Relaxed structures from a DFT study of CHCCCHCO adsorbed on Rh(100)

They can include metastable forms and reference structures, such as a clean host or a free molecule. Learned potentials proposed many of the starting structures, and made any amorphous part.

A slab (C5H2ORh80), relaxed in rev-vdW-DF2 with the first 48 atoms held:
88
Lattice="10.7803 0 0 0 10.7803 0 0 0 22.5" pbc="T T F"
Rh 0 0 6
Rh 2.695 0 6
Rh 5.39 0 6
Rh 8.085 0 6
Rh 0 2.695 6
Rh 2.695 2.695 6
Rh 5.39 2.695 6
Rh 8.085 2.695 6
Rh 0 5.39 6
Rh 2.695 5.39 6
Rh 5.39 5.39 6
Rh 8.085 5.39 6
Rh 0 8.085 6
Rh 2.695 8.085 6
Rh 5.39 8.085 6
Rh 8.085 8.085 6
Rh 1.347 1.347 7.906
Rh 4.043 1.347 7.906
Rh 6.738 1.347 7.906
Rh 9.433 1.347 7.906
Rh 1.347 4.043 7.906
Rh 4.043 4.043 7.906
Rh 6.738 4.043 7.906
Rh 9.433 4.043 7.906
Rh 1.347 6.738 7.906
Rh 4.043 6.738 7.906
Rh 6.738 6.738 7.906
Rh 9.433 6.738 7.906
Rh 1.347 9.433 7.906
Rh 4.043 9.433 7.906
Rh 6.738 9.433 7.906
Rh 9.433 9.433 7.906
Rh 0 0 9.811
Rh 2.695 0 9.811
Rh 5.39 0 9.811
Rh 8.085 0 9.811
Rh 0 2.695 9.811
Rh 2.695 2.695 9.811
Rh 5.39 2.695 9.811
Rh 8.085 2.695 9.811
Rh 0 5.39 9.811
Rh 2.695 5.39 9.811
Rh 5.39 5.39 9.811
Rh 8.085 5.39 9.811
Rh 0 8.085 9.811
Rh 2.695 8.085 9.811
Rh 5.39 8.085 9.811
Rh 8.085 8.085 9.811
Rh 6.737 1.341 11.736
Rh 1.346 4.015 11.723
Rh 4.065 4.022 11.697
Rh 6.747 4.042 11.721
Rh 9.44 4.058 11.738
Rh 1.351 6.723 11.714
Rh 6.732 6.744 11.728
Rh 9.42 6.742 11.701
Rh 4.055 6.754 11.7
Rh 1.345 9.424 11.731
Rh 4.031 9.434 11.747
Rh 6.729 9.437 11.738
Rh 9.426 9.44 11.725
Rh 1.346 1.332 11.759
Rh 4.015 1.355 11.767
Rh 9.455 1.373 11.764
Rh 2.774 5.324 13.528
Rh 5.395 5.386 13.539
Rh 8.068 5.397 13.548
Rh 8.07 8.086 13.543
Rh 5.38 0.002 13.56
Rh 8.094 0.004 13.556
Rh 2.719 2.685 13.625
Rh 5.401 2.699 13.554
Rh 8.078 2.702 13.557
Rh 10.761 2.705 13.622
Rh 10.701 5.402 13.635
Rh 5.377 8.076 13.551
Rh 10.715 8.075 13.618
Rh 2.712 7.976 13.697
Rh 2.675 10.732 13.672
Rh 0.013 10.764 13.652
C 1.488 4.875 14.958
C 1.341 7.341 15.114
C 1.279 8.7 15.097
C 1.324 10.102 15.135
O 1.389 3.611 15.294
C 0.89 6.048 15.576
H 1.339 10.654 16.087
H 0.255 5.973 16.467

A slab (C5H2ORh80), relaxed in rev-vdW-DF2 with the first 48 atoms held:
88
Lattice="10.7803 0 0 0 10.7803 0 0 0 22.5" pbc="T T F"
Rh 0 0 6
Rh 2.695 0 6
Rh 5.39 0 6
Rh 8.085 0 6
Rh 0 2.695 6
Rh 2.695 2.695 6
Rh 5.39 2.695 6
Rh 8.085 2.695 6
Rh 0 5.39 6
Rh 2.695 5.39 6
Rh 5.39 5.39 6
Rh 8.085 5.39 6
Rh 0 8.085 6
Rh 2.695 8.085 6
Rh 5.39 8.085 6
Rh 8.085 8.085 6
Rh 1.347 1.347 7.906
Rh 4.043 1.347 7.906
Rh 6.738 1.347 7.906
Rh 9.433 1.347 7.906
Rh 1.347 4.043 7.906
Rh 4.043 4.043 7.906
Rh 6.738 4.043 7.906
Rh 9.433 4.043 7.906
Rh 1.347 6.738 7.906
Rh 4.043 6.738 7.906
Rh 6.738 6.738 7.906
Rh 9.433 6.738 7.906
Rh 1.347 9.433 7.906
Rh 4.043 9.433 7.906
Rh 6.738 9.433 7.906
Rh 9.433 9.433 7.906
Rh 0 0 9.811
Rh 2.695 0 9.811
Rh 5.39 0 9.811
Rh 8.085 0 9.811
Rh 0 2.695 9.811
Rh 2.695 2.695 9.811
Rh 5.39 2.695 9.811
Rh 8.085 2.695 9.811
Rh 0 5.39 9.811
Rh 2.695 5.39 9.811
Rh 5.39 5.39 9.811
Rh 8.085 5.39 9.811
Rh 0 8.085 9.811
Rh 2.695 8.085 9.811
Rh 5.39 8.085 9.811
Rh 8.085 8.085 9.811
Rh 1.336 1.349 11.747
Rh 9.431 1.339 11.731
Rh 4.034 1.352 11.738
Rh 6.731 1.355 11.725
Rh 4.042 4.036 11.736
Rh 1.37 6.718 11.697
Rh 4.053 6.737 11.721
Rh 9.432 6.711 11.723
Rh 6.745 6.754 11.738
Rh 1.36 9.45 11.701
Rh 4.037 9.439 11.728
Rh 6.725 9.437 11.702
Rh 9.437 9.418 11.713
Rh 9.432 4.027 11.759
Rh 1.321 4.051 11.766
Rh 6.76 4.069 11.765
Rh 5.376 0.001 13.543
Rh 0.079 8.02 13.528
Rh 2.699 8.081 13.539
Rh 5.373 8.093 13.548
Rh 2.685 2.697 13.56
Rh 5.399 2.7 13.556
Rh 0.025 5.381 13.624
Rh 2.706 5.394 13.554
Rh 5.384 5.398 13.557
Rh 8.066 5.401 13.623
Rh 8.006 8.098 13.636
Rh 2.681 10.772 13.551
Rh 8.021 10.77 13.618
Rh 10.76 2.648 13.671
Rh 8.099 2.679 13.653
Rh 0.016 10.673 13.697
C 9.574 7.573 14.96
C 9.363 0.618 15.098
C 9.411 2.02 15.135
C 9.424 10.039 15.112
O 9.473 6.309 15.295
C 8.977 8.746 15.577
H 9.429 2.574 16.086
H 8.343 8.671 16.469

A slab (C5H2ORh80), relaxed in rev-vdW-DF2 with the first 48 atoms held:
88
Lattice="10.7803 0 0 0 10.7803 0 0 0 22.5" pbc="T T F"
Rh 0 0 6
Rh 2.695 0 6
Rh 5.39 0 6
Rh 8.085 0 6
Rh 0 2.695 6
Rh 2.695 2.695 6
Rh 5.39 2.695 6
Rh 8.085 2.695 6
Rh 0 5.39 6
Rh 2.695 5.39 6
Rh 5.39 5.39 6
Rh 8.085 5.39 6
Rh 0 8.085 6
Rh 2.695 8.085 6
Rh 5.39 8.085 6
Rh 8.085 8.085 6
Rh 1.347 1.347 7.906
Rh 4.043 1.347 7.906
Rh 6.738 1.347 7.906
Rh 9.433 1.347 7.906
Rh 1.347 4.043 7.906
Rh 4.043 4.043 7.906
Rh 6.738 4.043 7.906
Rh 9.433 4.043 7.906
Rh 1.347 6.738 7.906
Rh 4.043 6.738 7.906
Rh 6.738 6.738 7.906
Rh 9.433 6.738 7.906
Rh 1.347 9.433 7.906
Rh 4.043 9.433 7.906
Rh 6.738 9.433 7.906
Rh 9.433 9.433 7.906
Rh 0 0 9.811
Rh 2.695 0 9.811
Rh 5.39 0 9.811
Rh 8.085 0 9.811
Rh 0 2.695 9.811
Rh 2.695 2.695 9.811
Rh 5.39 2.695 9.811
Rh 8.085 2.695 9.811
Rh 0 5.39 9.811
Rh 2.695 5.39 9.811
Rh 5.39 5.39 9.811
Rh 8.085 5.39 9.811
Rh 0 8.085 9.811
Rh 2.695 8.085 9.811
Rh 5.39 8.085 9.811
Rh 8.085 8.085 9.811
Rh 1.341 1.346 11.738
Rh 6.727 1.349 11.736
Rh 9.415 1.347 11.739
Rh 4.044 1.355 11.738
Rh 1.343 4.043 11.726
Rh 4.043 4.047 11.717
Rh 6.741 4.044 11.724
Rh 9.446 4.033 11.736
Rh 1.34 6.738 11.734
Rh 4.044 6.735 11.722
Rh 6.741 6.741 11.726
Rh 9.439 6.738 11.735
Rh 1.349 9.432 11.738
Rh 4.041 9.429 11.726
Rh 6.741 9.428 11.729
Rh 9.445 9.447 11.741
Rh 8.056 2.708 13.546
Rh 2.701 5.393 13.546
Rh 5.395 5.395 13.548
Rh 2.7 8.04 13.546
Rh 5.363 0.035 13.633
Rh 5.385 2.725 13.56
Rh 2.722 2.781 13.606
Rh 0 5.383 13.555
Rh 8.082 5.393 13.551
Rh 5.397 8.081 13.553
Rh 8.082 8.086 13.552
Rh 10.776 8.093 13.558
Rh 2.709 10.639 13.63
Rh 8.052 10.77 13.551
Rh 10.733 2.713 13.705
Rh 10.718 10.774 13.71
C 1.03 1.373 15.012
C 2.432 1.403 15.024
C 10.486 1.355 15.271
C 4.833 0.649 15.477
C 3.36 0.506 15.625
H 9.83 1.368 16.139
O 5.66 0.753 16.355
H 3.05 10.622 16.442

A slab (C5H2ORh80), relaxed in rev-vdW-DF2 with the first 48 atoms held:
88
Lattice="10.7803 0 0 0 10.7803 0 0 0 22.5" pbc="T T F"
Rh 0 0 6
Rh 2.695 0 6
Rh 5.39 0 6
Rh 8.085 0 6
Rh 0 2.695 6
Rh 2.695 2.695 6
Rh 5.39 2.695 6
Rh 8.085 2.695 6
Rh 0 5.39 6
Rh 2.695 5.39 6
Rh 5.39 5.39 6
Rh 8.085 5.39 6
Rh 0 8.085 6
Rh 2.695 8.085 6
Rh 5.39 8.085 6
Rh 8.085 8.085 6
Rh 1.347 1.347 7.906
Rh 4.043 1.347 7.906
Rh 6.738 1.347 7.906
Rh 9.433 1.347 7.906
Rh 1.347 4.043 7.906
Rh 4.043 4.043 7.906
Rh 6.738 4.043 7.906
Rh 9.433 4.043 7.906
Rh 1.347 6.738 7.906
Rh 4.043 6.738 7.906
Rh 6.738 6.738 7.906
Rh 9.433 6.738 7.906
Rh 1.347 9.433 7.906
Rh 4.043 9.433 7.906
Rh 6.738 9.433 7.906
Rh 9.433 9.433 7.906
Rh 0 0 9.811
Rh 2.695 0 9.811
Rh 5.39 0 9.811
Rh 8.085 0 9.811
Rh 0 2.695 9.811
Rh 2.695 2.695 9.811
Rh 5.39 2.695 9.811
Rh 8.085 2.695 9.811
Rh 0 5.39 9.811
Rh 2.695 5.39 9.811
Rh 5.39 5.39 9.811
Rh 8.085 5.39 9.811
Rh 0 8.085 9.811
Rh 2.695 8.085 9.811
Rh 5.39 8.085 9.811
Rh 8.085 8.085 9.811
Rh 4.05 1.334 11.742
Rh 9.445 1.344 11.728
Rh 1.355 1.351 11.726
Rh 6.721 1.359 11.712
Rh 1.348 4.038 11.728
Rh 4.05 4.042 11.735
Rh 9.436 4.034 11.726
Rh 6.731 4.051 11.733
Rh 1.353 6.729 11.722
Rh 4.061 6.749 11.741
Rh 6.749 6.745 11.747
Rh 9.43 6.73 11.721
Rh 1.333 9.436 11.739
Rh 4.022 9.433 11.737
Rh 6.726 9.435 11.729
Rh 9.433 9.433 11.731
Rh 8.088 2.712 13.542
Rh 0.009 5.378 13.548
Rh 8.094 5.357 13.548
Rh 2.675 8.075 13.545
Rh 2.666 0.014 13.555
Rh 8.071 0.121 13.564
Rh 0.008 2.679 13.555
Rh 2.691 2.692 13.552
Rh 5.389 2.688 13.555
Rh 2.692 5.389 13.552
Rh 5.389 5.397 13.56
Rh 8.109 7.977 13.633
Rh 0.008 8.066 13.585
Rh 5.341 0.006 13.7
Rh 5.337 8.072 13.699
Rh 10.722 10.73 13.661
C 6.481 9.425 15.022
C 7.867 9.541 14.999
C 5.154 9.425 15.267
C 10.351 9.431 15.273
C 8.997 8.858 15.53
H 4.503 9.441 16.14
O 0.467 9.516 16.112
H 8.918 8.192 16.398

A slab (C5H2ORh80), relaxed in rev-vdW-DF2 with the first 48 atoms held:
88
Lattice="10.7803 0 0 0 10.7803 0 0 0 22.5" pbc="T T F"
Rh 0 0 6
Rh 2.695 0 6
Rh 5.39 0 6
Rh 8.085 0 6
Rh 0 2.695 6
Rh 2.695 2.695 6
Rh 5.39 2.695 6
Rh 8.085 2.695 6
Rh 0 5.39 6
Rh 2.695 5.39 6
Rh 5.39 5.39 6
Rh 8.085 5.39 6
Rh 0 8.085 6
Rh 2.695 8.085 6
Rh 5.39 8.085 6
Rh 8.085 8.085 6
Rh 1.347 1.347 7.906
Rh 4.043 1.347 7.906
Rh 6.738 1.347 7.906
Rh 9.433 1.347 7.906
Rh 1.347 4.043 7.906
Rh 4.043 4.043 7.906
Rh 6.738 4.043 7.906
Rh 9.433 4.043 7.906
Rh 1.347 6.738 7.906
Rh 4.043 6.738 7.906
Rh 6.738 6.738 7.906
Rh 9.433 6.738 7.906
Rh 1.347 9.433 7.906
Rh 4.043 9.433 7.906
Rh 6.738 9.433 7.906
Rh 9.433 9.433 7.906
Rh 0 0 9.811
Rh 2.695 0 9.811
Rh 5.39 0 9.811
Rh 8.085 0 9.811
Rh 0 2.695 9.811
Rh 2.695 2.695 9.811
Rh 5.39 2.695 9.811
Rh 8.085 2.695 9.811
Rh 0 5.39 9.811
Rh 2.695 5.39 9.811
Rh 5.39 5.39 9.811
Rh 8.085 5.39 9.811
Rh 0 8.085 9.811
Rh 2.695 8.085 9.811
Rh 5.39 8.085 9.811
Rh 8.085 8.085 9.811
Rh 4.043 1.347 11.731
Rh 6.734 1.336 11.728
Rh 9.424 1.344 11.725
Rh 1.34 1.351 11.722
Rh 1.355 4.031 11.747
Rh 9.441 4.05 11.733
Rh 4.045 4.054 11.729
Rh 6.75 4.059 11.712
Rh 1.359 6.719 11.741
Rh 6.724 6.73 11.743
Rh 9.433 6.731 11.735
Rh 4.042 6.758 11.736
Rh 1.34 9.427 11.722
Rh 4.046 9.446 11.738
Rh 6.741 9.424 11.726
Rh 9.428 9.432 11.728
Rh 8.103 2.692 13.542
Rh 10.748 2.686 13.548
Rh 2.686 8.104 13.545
Rh 10.768 10.771 13.548
Rh 2.588 2.67 13.633
Rh 5.511 2.708 13.565
Rh 0.007 5.391 13.56
Rh 8.078 5.391 13.556
Rh -0.001 8.088 13.552
Rh 5.404 8.113 13.555
Rh 8.083 8.089 13.553
Rh 2.676 10.771 13.587
Rh 8.069 10.772 13.555
Rh 5.342 0.057 13.658
Rh 2.683 5.442 13.697
Rh 5.395 5.438 13.699
C 4.151 2.905 15
C 4.036 4.29 15.021
C 4.043 0.422 15.27
C 4.034 5.618 15.268
C 3.468 1.774 15.529
H 4.05 6.266 16.143
O 4.129 10.304 16.108
H 2.8 1.85 16.396
